First-principles data

DFT-PBEsol run on polar orthorhombic Hf0.5Zr0.5O2 (space group Pca2₁), biaxially strained (+1%) (111) film, single Hf16Zr16O64 SQS, coherent polarization reversal through the tetragonal structure (remark: not checked against measurements) finished: transition-state energy for polarization switching, relative to the initial polar state = 55.0 meV per formula unit, spontaneous polarization P_s (half the switched charge along c) = 52.1 μC cm⁻²
DFT-PBEsol run on boron-doped wurtzite AlN (8.33% of cation sites) with dopants filling consecutive basal planes in turn, stress: 0, cell: Al44B4N48, polarization switching: homogeneous, path: via layered hexagonal (remark: not checked against measurements) finished: transition-state energy for polarization switching, relative to the initial polar state = 255.3 meV per formula unit, ΔE between final and initial polarization states, E_final − E_initial, with dopants kept on their original sites = -0.1 meV per formula unit
DFT-PBEsol run on orthorhombic Pca2_1 HfO2:Zr with Zr on 50% of cation sites and the dopants put into adjacent cation planes in turn, the planes normal to the polar phase's c axis, shift-across path via Pbcm (O crosses the cation planes), homogeneous reversal, Hf16Zr16O64 cell, zero stress (remark: not checked against measurements) finished: transition-state energy for polarization switching, relative to the initial polar state = 152.6 meV per formula unit, ΔE between final and initial polarization states, E_final − E_initial, with dopants kept on their original sites = 0.0 meV per formula unit, spontaneous polarization P_s (half the switched charge along c) = 67.0 μC cm⁻²
DFT-PBEsol run on wurtzite GaN with Y on 16.7% of the cation sites, stress-free, one quasi-random Ga40Y8N48 cell, lowest unconstrained path found for polarization reversal in 48 formula units (remark: not checked against measurements) finished: transition-state energy for polarization switching, relative to the initial polar state = 85.3 meV per formula unit
r2SCAN+rVV10 run on polar orthorhombic HfO2 (space group Pca2_1) with 12.5% of the cations replaced by Ga and 12.5% by Ta, unstressed, one Hf24Ga4Ta4O64 SQS, uniform polarization inversion, SA-type oxygen displacement across the cation planes, Pbcm structure on the path (remark: not checked against measurements) finished: transition-state energy for polarization switching, relative to the initial polar state = 147.2 meV per formula unit, ΔE between final and initial polarization states, E_final − E_initial, with dopants kept on their original sites = 1.9 meV per formula unit, spontaneous polarization P_s (half the switched charge along c) = 78.8 μC cm⁻²
r2SCAN+rVV10 run on cation–anion codoped Pca2₁ ZrO2 (Al on 6.25% of cation sites, F on 3.12% of anion sites), unstressed, one Zr30Al2O62F2 SQS, uniform polarization inversion, SA-type oxygen displacement across the cation planes, Pbcm structure on the path (remark: not checked against measurements) finished: transition-state energy for polarization switching, relative to the initial polar state = 121.8 meV per formula unit, ΔE between final and initial polarization states, E_final − E_initial, with dopants kept on their original sites = 6.3 meV per formula unit, spontaneous polarization P_s (half the switched charge along c) = 71.5 μC cm⁻²
DFT (LDA) run on Dy-doped wurtzite AlN with Dy on 16.7% of cation sites, stress-free, single Al40Dy8N48 special quasirandom structure, lowest-barrier path found without constraints for polarization reversal in 48 formula units (remark: not checked against measurements) finished: transition-state energy for polarization switching, relative to the initial polar state = 66.3 meV per formula unit
HSE06 on r2SCAN+rVV10 geometries run on Hf0.5Zr0.5O2:Y (Pca2₁, 6.25% cation-site substitution, 1.56% of O sites vacant for charge balance), (001)-oriented film at +1% epitaxial strain, biaxial, one Hf15Zr15Y2O63 special quasirandom structure, uniform switching in which polar layers become spacers and vice versa (remark: not checked against measurements; may be too low, as this method's own top may lie elsewhere) finished: transition-state energy for polarization switching, relative to the initial polar state = 21.8 meV per formula unit
DFT (LDA) run on polar orthorhombic ZrO2 doped with 6.25% Y (cation-site basis) with both compensating (1.56%) and uncompensated (1.56%) vacancies on the O sites, stress-free, single Zr30Y2O62 special quasirandom structure, lowest-barrier path found without constraints for polarization reversal in 32 formula units (remark: not checked against measurements; a path that begins at a vacancy wasn't tried) finished: transition-state energy for polarization switching, relative to the initial polar state = 29.6 meV per formula unit
HSE06 on r2SCAN+rVV10 geometries run on Hf0.5Zr0.5O2:Ca (Pca2₁, 3.12% cation-site substitution, 1.56% of O sites vacant for charge balance), (111)-oriented film at -3% epitaxial strain, biaxial, one Zr16Hf15CaO63 special quasirandom structure, uniform switching in which polar layers become spacers and vice versa (remark: not checked against measurements) finished: transition-state energy for polarization switching, relative to the initial polar state = 26.2 meV per formula unit
DFT-r2SCAN run on polar Pca2₁ phase of ZrO2 with 6.25 cat.% Ce, (001) film, equibiaxial strain -3%, one SQS realization (Zr30Ce2O64), lowest unconstrained path found for polarization switching in 32 f.u. (remark: not checked against measurements; the path passes a structure below both polar states) finished: transition-state energy for polarization switching, relative to the initial polar state = 31.4 meV per formula unit
HSE06 on r2SCAN+rVV10 geometries run on ZrO2:Sc (Pca2₁, 6.25% cation-site substitution, 1.56% of O sites vacant for charge balance), (111)-oriented film at -1% epitaxial strain, biaxial, one Zr30Sc2O63 special quasirandom structure, uniform switching in which polar layers become spacers and vice versa (remark: not checked against measurements) finished: transition-state energy for polarization switching, relative to the initial polar state = 36.7 meV per formula unit
DFT-PBEsol run on Sc-doped wurtzite GaN with Sc on 50% of cation sites, zero stress, one Ga24Sc24N48 SQS supercell, coherent switching path through the planar layered-hexagonal structure (remark: not checked against measurements) finished: transition-state energy for polarization switching, relative to the initial polar state = 64.3 meV per formula unit, ΔE between final and initial polarization states, E_final − E_initial, with dopants kept on their original sites = 1.5 meV per formula unit
DFT (LDA) run on wurtzite Ga0.75Sc0.25N with Lu on 16.7% of the cation sites, stress-free, one quasi-random Ga28Sc12Lu8N48 cell, lowest unconstrained path found for polarization reversal in 48 formula units (remark: not checked against measurements) finished: transition-state energy for polarization switching, relative to the initial polar state = 64.6 meV per formula unit
HSE06 on r2SCAN+rVV10 geometries run on wurtzite ZnO with Li on 8.33% of the cation sites and In on 8.33% of the cation sites, stress-free, one quasi-random Zn40Li4In4O48 cell, uniform polarization reversal through the layered hexagonal structure (remark: not checked against measurements) finished: transition-state energy for polarization switching, relative to the initial polar state = 83.5 meV per formula unit
DFT-r2SCAN run on polar orthorhombic HfO2 (space group Pca2₁), (011) orientation, +1% biaxial strain, uniform P reversal, polar ↔ spacer layer exchange (remark: not checked against measurements) finished: transition-state energy for polarization switching, relative to the initial polar state = 87.0 meV per formula unit, spontaneous polarization P_s (half the switched charge along c) = 49.3 μC cm⁻²
HSE06 on r2SCAN+rVV10 geometries run on polar Pca2₁ phase of HfO2 with 6.25 cat.% Si, -2% biaxially strained (001) film, disorder represented by a single Hf30Si2O64 SQS, concerted polarization flip via Pbcm as the oxygens pass between cations from one side of their plane to the other (remark: not checked against measurements) finished: transition-state energy for polarization switching, relative to the initial polar state = 179.8 meV per formula unit
DFT-r2SCAN run on cation–anion codoped Pca2₁ ZrO2 (La on 3.12% of cation sites, F on 1.56% of anion sites), unstressed, one Zr31LaO63F SQS, uniform polarization inversion, SA-type oxygen displacement across the cation planes, Pbcm structure on the path (remark: not checked against measurements) finished: transition-state energy for polarization switching, relative to the initial polar state = 138.3 meV per formula unit, ΔE between final and initial polarization states, E_final − E_initial, with dopants kept on their original sites = -0.1 meV per formula unit, spontaneous polarization P_s (half the switched charge along c) = 67.2 μC cm⁻²
HSE06 on r2SCAN+rVV10 geometries run on B-doped wurtzite GaN with B on 4.17% of cation sites, uniform switching path through layered-hexagonal, (0001) film, ε_biax = 0%, one quasirandom Ga46B2N48 cell (remark: not checked against measurements) finished: transition-state energy for polarization switching, relative to the initial polar state = 532.8 meV per formula unit
DFT-r2SCAN run on polar orthorhombic (Pca21) ZrO2 with Sc on 18.8% of the cation sites and compensating vacancies on 4.69% of the O sites, stress-free, one quasi-random Zr26Sc6O61 cell, uniform polarization reversal through the tetragonal structure (remark: not checked against measurements; a more distorted form of the stress-free polar phase is lower) finished: transition-state energy for polarization switching, relative to the initial polar state = 18.9 meV per formula unit, ΔE between final and initial polarization states, E_final − E_initial, with dopants kept on their original sites = 12.0 meV per formula unit, spontaneous polarization P_s (half the switched charge along c) = 38.2 μC cm⁻²
DFT-PBEsol run on polar orthorhombic (Pca21) Hf0.5Zr0.5O2 with Mo on 12.5% of the cation sites and compensating vacancies on 6.25% of the cation sites, stress-free, one quasi-random Zr14Hf12Mo4O64 cell, uniform polarization reversal with oxygen crossing the cation planes, through Pbcm (remark: not checked against measurements) finished: transition-state energy for polarization switching, relative to the initial polar state = 164.3 meV per formula unit, ΔE between final and initial polarization states, E_final − E_initial, with dopants kept on their original sites = -3.5 meV per formula unit, spontaneous polarization P_s (half the switched charge along c) = 82.6 μC cm⁻²
r2SCAN+rVV10 run on HfO2:Ca (Pca2₁, 3.12% cation-site substitution, 1.56% of O sites vacant for charge balance), (111) film, equibiaxial strain +2%, one SQS realization (Hf31CaO63), lowest unconstrained path found for polarization switching in 32 f.u. (remark: not checked against measurements; the path passes a structure below both polar states) finished: transition-state energy for polarization switching, relative to the initial polar state = 32.6 meV per formula unit
DFT-r2SCAN run on Pca2_1 Hf0.5Zr0.5O2:(Al,Sc) with 6.25% Al and 6.25% Sc on the cation sublattice and 3.12% charge-compensating V_O on the O sublattice, stress-free, single Hf14Zr14Al2Sc2O62 special quasirandom structure, lowest-barrier path found without constraints for polarization reversal in 32 formula units (remark: not checked against measurements; a more distorted form of the stress-free polar phase is lower; its saddle is one of uniform reversal) finished: transition-state energy for polarization switching, relative to the initial polar state = 44.2 meV per formula unit
HSE06 on r2SCAN+rVV10 geometries run on Pca2_1 HfO2:(La,Ti) with 12.5% La and 6.25% Ti on the cation sublattice and 3.12% charge-compensating V_O on the O sublattice, unstressed, one Hf26La4Ti2O62 SQS, uniform polarization inversion, SA-type oxygen displacement across the cation planes, Pbcm structure on the path (remark: not checked against measurements; the polar phase is strongly distorted; includes an atom's hop to another site) finished: transition-state energy for polarization switching, relative to the initial polar state = 257.7 meV per formula unit